Calculated properties

* MgAl2S2Se2 [I41md]: DFT-LDA orientationally averaged effective hole mass (harmonic average) 0.465 m₀
* hexagonal W2SeTe3 [P-6m2]: DFT-LDA (remark: doubtful) orientationally averaged effective hole mass (harmonic average) 0.699 m₀
* GaVO4 [Cmmm]: AM05 orientationally averaged effective hole mass (harmonic average) 1.868 m₀
* rhombohedral Mg2GeSiO6 [R3], -3.6% equibiaxial strain in (0001), other strain components zero: DFT (PBEsol) orientationally averaged effective hole mass (harmonic average) 1.605 m₀, energy relative to the unstrained structure 45.04 meV atom⁻¹, average in-plane normal stress (+ tensile, − compressive) -22.61 GPa
* monoclinic SrBiO3, ε_biax = +1.5% in the (001) plane: DFT (PBEsol) (remark: doubtful) orientationally averaged effective hole mass (harmonic average) 0.940 m₀
* Cs3BrI2 [P4/mmm], +0.5% biaxial strain in the (001) plane: DFT-LDA orientationally averaged effective hole mass (harmonic average) 1.047 m₀, energy relative to the unstrained structure 0.247 meV atom⁻¹, average in-plane normal stress (+ tensile, − compressive) 0.190 GPa
* HfGeSi2O8 [Imm2], +2% biaxial strain in the (001) plane: DFT (PBEsol) orientationally averaged effective hole mass (harmonic average) 1.676 m₀, energy relative to the unstrained structure 8.591 meV atom⁻¹, average in-plane normal stress (+ tensile, − compressive) 7.199 GPa
* orthorhombic Ba2ZrTiO6 [Pmm2], ε_biax = +0.5% in the (010) plane: DFT (PBE) (remark: doubtful) orientationally averaged effective hole mass (harmonic average) 1.367 m₀
* hexagonal WSeTe [P-6m2], ε_biax = +2% in the (0001) plane: GLLB-SC orientationally averaged effective hole mass (harmonic average) 0.558 m₀
* ZnCl2, sheet: WC orientationally averaged effective hole mass (harmonic average) 1.138 m₀, average in-plane Young's modulus Y2D 40.90 N/m
* HfS3 [P21/m]: r2SCAN+rVV10 orientationally averaged effective hole mass (harmonic average) 0.676 m₀
* orthorhombic SrH4O3 [Pmc21]: optB88-vdW (remark: doubtful) orientationally averaged effective hole mass (harmonic average) 2.916 m₀
* cubic K2SeBr6 [Fm-3m]: DFT (PBE) (remark: doubtful) orientationally averaged effective hole mass (harmonic average) 1.155 m₀
* rhombohedral CdZnSn2O6 [R3], ε_biax = -1.5% in the (10-10) plane: DFT-LDA (remark: doubtful) orientationally averaged effective hole mass (harmonic average) 2.393 m₀, energy relative to the unstrained structure 4.219 meV atom⁻¹
* tetragonal Sr3PbTi2O9 [P4/mmm]: DFT (PBE) orientationally averaged effective hole mass (harmonic average) 0.561 m₀
* rhombohedral K2MgC2O6 [R-3m]: DFT (PBEsol) (remark: doubtful) orientationally averaged effective hole mass (harmonic average) 1.711 m₀